Calculated properties

Crystal	Functional	Remark	Result
Zn30.9Al11.5Ga3.7O53.8 glass	r2SCAN	a learned potential made the glass	dielectric constant κ (static) 11.2
amorphous Al61Mg17B14Si8 oxide	r2SCAN with HSE06's shift	a learned potential made the glass	calculated optical gap E_opt from Tauc extrapolation 5.65 eV; optical constant n at 633 nm 1.626
Al17.4Si17Ti1.8O63.8 glass	r2SCAN	a learned potential made the glass	formation energy per atom (ΔE_f) -2.99 eV per atom
Zr25.7Hf5.1Al3O66.2 glass	r2SCAN	a learned potential made the glass	dielectric constant κ (static) 22.6
Hf12.8Zr10.5Ta8.6O68.1 glass	r2SCAN+rVV10	a learned potential made the glass	mass density ρ_m 7.806 g/cm^3; E-modulus 134 GPa; average cation coordination number 6.35; mean bond length ⟨d⟩ 2.085 angstrom; formation energy per atom (E_form) -3.50 eV per atom
gallium-germanium-selenium glass (23 at.% Ga, 28 at.% Ge and 49 at.% Se)	r2SCAN+rVV10	a learned potential made the glass	mass density ρ_m 4.876 g/cm^3; E-modulus 40.5 GPa; average CN 3.25; mean bond length ⟨d⟩ 2.484 angstrom; formation energy per atom (E_form) -0.318 eV per atom
Hf23.8Al8.3Mg4O64 glass	r2SCAN	a learned potential made the glass	dielectric constant κ (static) 17.9
amorphous Al69Ba17Hf14 oxide	r2SCAN	a learned potential made the glass	dielectric constant κ (static) 10.3
Hf22.1Al7.4La2.8Zr2.8O65 glass	r2SCAN	a learned potential made the glass	dielectric constant κ (static) 17.5
germanium-arsenic-selenium glass (40 at.% Ge, 21 at.% As and 39 at.% Se)	r2SCAN with HSE06's shift	a learned potential made the glass; this method failed a lab check: Tauc gap, between like materials	calculated optical gap E_opt from Tauc extrapolation 0.824 eV
La25.5Zr7.4Nb4.1O63.1 glass	r2SCAN+rVV10	a learned potential made the glass	mass density ρ_m 5.991 g/cm^3; E-modulus 94.9 GPa; average cation coordination number 6.64; mean bond length ⟨d⟩ 2.370 angstrom; formation energy per atom (E_form) -3.64 eV per atom
germanium-tellurium-selenium glass (28 at.% Ge, 35 at.% Te and 37 at.% Se)	r2SCAN	a learned potential made the glass	dielectric constant κ (static) 14.0
non-crystalline cobalt-hafnium-boron (55 at.% Co, 16 at.% Hf and 29 at.% B)	r2SCAN	a learned potential made the glass	mass density ρ_m 9.991 g/cm^3; average CN 11.6; mean bond length ⟨d⟩ 2.460 angstrom; formation energy per atom (E_form) -0.203 eV per atom
germanium-selenium glass (6 at.% Ge and 94 at.% Se)	r2SCAN+rVV10	a learned potential made the glass	mass density ρ_m 4.157 g/cm^3; E-modulus 11.3 GPa; average CN 2.12; mean bond length ⟨d⟩ 2.365 angstrom; formation energy per atom (E_form) 0.0430 eV per atom
non-crystalline titanium-tantalum-silicon (50 at.% Ti, 17 at.% Ta and 33 at.% Si)	r2SCAN	a learned potential made the glass	mass density ρ_m 6.632 g/cm^3; average CN 12.0; mean bond length ⟨d⟩ 2.842 angstrom; formation energy per atom (E_form) -0.420 eV per atom
amorphous In–Sn–Zn–O (13.5 at.% In, 13.5 at.% Sn, 12.7 at.% Zn and 60.2 at.% O)	r2SCAN+rVV10	a learned potential made the glass	mass density ρ_m 6.545 g/cm^3; E-modulus 113 GPa; average cation coordination number 5.35; mean bond length ⟨d⟩ 2.085 angstrom; formation energy per atom (E_form) -1.72 eV per atom
germanium-arsenic-selenium-sulfur glass (32 at.% Ge, 13 at.% As, 45 at.% Se and 10 at.% S)	r2SCAN	a learned potential made the glass	dielectric constant κ (static) 12.0
amorphous Zr53Hf40La7 oxynitride with 50% N	r2SCAN+rVV10	a learned potential made the glass	mass density ρ_m 7.511 g/cm^3; E-modulus 147 GPa; average cation coordination number 5.98; mean bond length ⟨d⟩ 2.185 angstrom; formation energy per atom (E_form) -2.65 eV per atom
amorphous Hf61Ti39 oxide	r2SCAN+rVV10	a learned potential made the glass	mass density ρ_m 7.487 g/cm^3; E-modulus 146 GPa; average cation coordination number 6.13; mean bond length ⟨d⟩ 2.046 angstrom; formation energy per atom (E_form) -3.57 eV per atom
Si35.1Mg8.2O13N43.6 glass	r2SCAN with HSE06's shift	a learned potential made the glass	calculated optical gap E_opt from Tauc extrapolation 4.77 eV; optical constant n at 633 nm 1.913
Al20.4Hf13Zr5.9O45.5N15.2 glass	r2SCAN	a learned potential made the glass	dielectric constant κ (static) 15.5
Ta18.7Ti8Nb3O70.3 glass	r2SCAN+rVV10	a learned potential made the glass	mass density ρ_m 6.392 g/cm^3; E-modulus 93.5 GPa; average cation coordination number 5.67; mean bond length ⟨d⟩ 1.955 angstrom; formation energy per atom (E_form) -3.07 eV per atom
non-crystalline cobalt-boron-phosphorus (64 at.% Co, 18 at.% B and 18 at.% P)	r2SCAN	a learned potential made the glass	mass density ρ_m 7.570 g/cm^3; average CN 11.1; mean bond length ⟨d⟩ 2.369 angstrom; formation energy per atom (E_form) -0.144 eV per atom
non-crystalline iron-gallium-boron-phosphorus (63 at.% Fe, 7 at.% Ga, 20 at.% B and 10 at.% P)	r2SCAN	a learned potential made the glass	mass density ρ_m 7.021 g/cm^3; average CN 11.7; mean bond length ⟨d⟩ 2.462 angstrom; formation energy per atom (E_form) -0.0598 eV per atom